Simulation summary

Formula; Symmetry; Theory; Result
Ba3 O6 Pt1 Zn1; R3̄c, #167; r2SCAN; "nearest neighbours (Pt–O) 2.04 Å; nearest neighbours (Zn–O) 2.21 Å; nearest neighbours (Ba–O) 2.62 Å"
Ho2 O4 S1 Si1; Pbcm, #57; r2SCAN; "nearest neighbours (Si–O) 1.63 Å; nearest neighbours (Ho–O) 2.29 Å; nearest neighbours (Ho–S) 2.70 Å"
Ca2 H6 Ru1; Fm3̄m, #225; r2SCAN; "nearest neighbours (Ru–H) 1.70 Å; nearest neighbours (Ca–H) 2.54 Å"
BiTeO4; Cc; r2SCAN; "nearest neighbours (Te–O) 1.89 Å; nearest neighbours (Bi–O) 2.19 Å"
Cs2 F7 Pa1; C2/c, #15; r2SCAN; "nearest neighbours (Pa–F) 2.16 Å; nearest neighbours (Cs–F) 2.97 Å"
Pt1 Se1; P4₂/mmc, #131; r2SCAN; nearest neighbours (Pt–Se) 2.44 Å
Au2 Ba1 O16 S4; C2/m, #12; r2SCAN; "nearest neighbours (S–O) 1.44 Å; nearest neighbours (Au–O) 2.00 Å; nearest neighbours (Ba–O) 2.72 Å"
F1 Mo1 O4 Sm1; P2₁/c, #14; r2SCAN; "nearest neighbours (Mo–O) 1.73 Å; nearest neighbours (Sm–F) 2.27 Å"
Cu2 Se2 Si1 Te2 Zn1; Fmm2, #42; r2SCAN; "nearest neighbours (Si–Se) 2.34 Å; nearest neighbours (Cu–Se) 2.41 Å; nearest neighbours (Si–Te) 2.52 Å; nearest neighbours (Zn–Se) 2.54 Å"
Cr4 Se8 Sr1; R3̄m, #166; r²SCAN+rVV10; "nearest neighbours (Cr–Se) 2.49 Å; nearest neighbours (Sr–Se) 3.05 Å"
Nd3FeO6; Cmc21; r²SCAN+U; "nearest neighbours (Fe–O) 1.89 Å; nearest neighbours (Nd–O) 2.31 Å"
F6 Na2 Nb1; P4₂/mnm, #136; r2SCAN; "nearest neighbours (Nb–F) 1.94 Å; nearest neighbours (Na–F) 2.23 Å"
Na3As-type lithium phosphide; -; r2SCAN; "nearest neighbours (Li–P) 2.44 Å; nearest neighbours (Li–Li) 2.50 Å"
La2 O2 Sn1; I4/mmm, #139; r2SCAN; "nearest neighbours (La–O) 2.36 Å; nearest neighbours (La–Sn) 3.77 Å"
CdSe (cadmium selenide); R3m, #160; r²SCAN+rVV10; nearest neighbours (Cd–Se) 2.64 Å
Cr1 O8 V1 Y2; F222, #22; r²SCAN+U; "nearest neighbours (Cr–O) 1.69 Å; nearest neighbours (V–O) 1.71 Å; nearest neighbours (Y–O) 2.30 Å"